Ir9Mn2Rh (P4/mmm, No. 123) was studied in MGGAC, where its average DOS within approximately ±0.4 eV of the Fermi level equals 1.001 states/eV per atom, its spin polarization P close to the Fermi level equals 25.51 % and its maximum spin magnetic moment on a single atom equals 3.586 Bohr magnetons.
Within rMS-RPBEl, the (110) surface of Ir4RhAl5 (P4/mmm) (6.3 Å film) is found to have an E_vac − EF of 4.96 eV.